Simulation summary

crystal & space group & functional & result \\
\hline
ScCrV2O6 & R3 & r²SCAN+U & energy above competing phases 30 meV/atom \\
BaSrSbCl & Pnma, No. 62 & HSE06 hybrid DFT & calculated least direct gap 1.78 eV \\
KNaB$_{2}$O$_{4}$ & Pmn2$_{1}$, No. 31 & HSE06 hybrid DFT & calculated band gap 5.7 eV \\
BiSbO$_{3}$ & I4$_{1}$md, No. 109 & DFT (PBE) & magnetic moment 0.0 μB/atom \\